Simulation summary

We ran PBEsol on an isolated In adatom at the B-type step (triangular microfacet) on Rh(111) and found that its minimum Rh distance at the step's foot is 2.73 Å, its Bader net atomic charge at the bottom of the step is 0.49 e and its magnitude of the Hirshfeld spin moment at the step's foot is 0.00 Bohr magnetons.